Simulation summary

According to ωB97X-D3(BJ), gaseous MoF5(NHMe)⁻ (doublet, anion of: pentafluoro(methylamido)molybdenum) has a maximum Hirshfeld spin population on a single F atom of 0.06 and a Hirshfeld spin population on the methylamido ligand of 0.00.
At the ωB97X-D3(BJ) level, gaseous RhF2(OH)⁻ (doublet, anion of: difluoro(hydroxo)rhodium) shows a maximum Hirshfeld spin population on a single F atom of 0.06 and a sum of Hirshfeld spin populations on O and H of the hydroxo ligand of 0.11.
At the ωB97X-D3(BJ) level, gaseous CF3OCHF2⁺ (doublet, cation of: difluoromethyl trifluoromethyl ether) (remark: the ion is at best metastable) shows a maximum Hirshfeld spin population on a single F atom of 0.03, a Hirshfeld spin on the CH unit of 0.21, a Hirshfeld spin on O of 0.69 and a spin population from Hirshfeld analysis on the carbon atom carrying no hydrogen of 0.01.
At the ωB97X-D3(BJ) level, gaseous n-C3F7OCF=CF2⁻ (doublet, anion of: perfluoro(propyl vinyl ether)) shows a maximum Hirshfeld spin population on a single F atom of 0.07, a lowest Hirshfeld spin population on a single C atom of 0.00, a maximum Hirshfeld spin population on a single C atom of 0.49 and a Hirshfeld spin on O of 0.03.
At the ωB97X-D3(BJ) level, gaseous SF2Cl (name: chlorodifluorosulfur) shows a maximum Hirshfeld spin population on a single F atom of 0.13 and a Hirshfeld spin on Cl of 0.24.
At the ωB97X-D3(BJ) level, gaseous SiF3(OiPr)⁻ (doublet, anion of: trifluoro(isopropoxy)silane) (remark: the ion is at best metastable) shows a maximum Hirshfeld spin population on a single F atom of 0.11 and a Hirshfeld spin population of the OiPr group of 0.05.
According to ωB97X-D3(BJ), gaseous GeF3I⁻ (doublet, anion of: trifluoroiodogermane) has a maximum Hirshfeld spin population on a single F atom of 0.10 and a Hirshfeld spin on I of 0.41.
At the ωB97X-D3(BJ) level, gaseous HfF4(AsH3)⁻ (doublet, anion of: (arsine)tetrafluorohafnium) shows a maximum Hirshfeld spin population on a single F atom of 0.02 and a Hirshfeld spin population on the arsine ligand of 0.57.